At the HISS level, Ga on As's site next to interstitial H in zinc-blende GaAs in F-43m (net spin 1 μB at charge 0 and 0 μB at charge -1) (remark: such values missed their lab check) shows an emission width at 0 K (electron capture at charge 0) of 0.20 eV and an emission width at 0 K (hole capture at charge -1) of 0.15 eV.
According to HISS, substitutional Pb on the Zn site in zincite (zinc(II) oxide) (μ_tot(q = +1) = 1 μB, μ_tot(q = 0) = 0 μB) (remark: such values missed their lab check) has an emission width at 0 K (electron capture at charge +1) of 0.47 eV and an emission width at 0 K (hole capture at charge 0) of 0.48 eV.
At the HISS level, a N interstitial in monoclinic zirconium dioxide (μ_tot(q = -1) = 0 μB, μ_tot(q = -2) = 1 μB) (remark: a lower electronic state was found; one charge is never the lowest (negative U); one vibration describes it poorly; the host also self-traps holes; such values missed their lab check) shows an emission width at 0 K (hole capture at charge -2) of 0.50 eV.
At the r2SCAN level, Cl on C's site next to a vacancy of Si in 4H-SiC in P63mc (on the hexagonal site of C and the quasi-cubic site of Si, net spin 1 μB at charge 0 and 0 μB at charge -1) (remark: such values missed their lab check) shows an emission width at 0 K (electron capture at charge 0) of 0.39 eV and an emission width at 0 K (hole capture at charge -1) of 0.31 eV.
According to HSE06, a Sb substitutional adjacent to a Sb substitutional in diamond cubic silicon in Fd-3m, #227 (μ_tot(q = +2) = 0 μB, μ_tot(q = +1) = 1 μB) (remark: the pair isn't bound at some charges; depends on the cell's size; such values missed their lab check) has an emission width at 0 K (electron capture at charge +2) of 0.04 eV and an emission width at 0 K (hole capture at charge +1) of 0.04 eV.
At the r2SCAN level, substitutional Ag on the Al site in α-aluminum oxide in R-3c, #167 (μ_tot(q = -1) = 1 μB, μ_tot(q = -2) = 0 μB) (remark: such values missed their lab check) shows an emission width at 0 K (electron capture at charge -1) of 0.61 eV and an emission width at 0 K (hole capture at charge -2) of 0.57 eV.
At the DD-r2SCAN level, Co on Ti's site in tetragonal SrTiO3 in I4/mcm (net spin 1 μB at charge 0 and 2 μB at charge -1, in a metastable form at charge -1) (remark: the spin is unsure; a lower electronic state was found; depends on the cell's size; may include a distortion of the host itself; such values missed their lab check) shows an emission width at 0 K (electron capture at charge 0) of 0.55 eV.
According to HISS, substitutional Rh on the Hf site in ordered Hf0.5Zr0.5O2 in Pc, #7 (μ_tot(q = 0) = 1 μB, μ_tot(q = -1) = 0 μB) (remark: the host also self-traps holes; such values missed their lab check) has an emission width at 0 K (hole capture at charge -1) of 0.53 eV.
According to r2SCAN, substitutional Ir on the Ga site in 3C-gallium(III) phosphide (μ_tot(q = +2) = 0 μB, μ_tot(q = +1) = 1 μB) (remark: such values missed their lab check) has an emission width at 0 K (electron capture at charge +2) of 0.14 eV.
At the DD-r2SCAN level, Sb on N's site in wurtzite AlN in P63mc (net spin 3 μB at charge +3 and 2 μB at charge +2) (remark: the spin is unsure; such values missed their lab check) shows an emission width at 0 K (electron capture at charge +3) of 0.51 eV and an emission width at 0 K (hole capture at charge +2) of 0.48 eV.
At the DD-r2SCAN level, Ga on Si's site next to interstitial H in zinc-blende SiGe in F-43m (an ordered alloy, net spin 1 μB at charge -1 and 0 μB at charge -2, in a metastable form at charge -1) (remark: one charge is never the lowest (negative U); the pair isn't bound at some charges; depends on the cell's size; such values missed their lab check) shows an emission width at 0 K (electron capture at charge -1) of 0.11 eV and an emission width at 0 K (hole capture at charge -2) of 0.09 eV.
At the HSE06 level, an O vacancy defect adjacent to an O vacancy defect in monoclinic hafnia (O sites: CN = 4 to Hf, d_avg = 2.20 Å, and CN = 4 to Hf, d_avg = 2.20 Å, M = 1 μB (q = -1), 0 μB (q = -2)) (remark: the spin is unsure; the host also self-traps holes; such values missed their lab check) shows an emission width at 0 K (hole capture at charge -2) of 0.43 eV.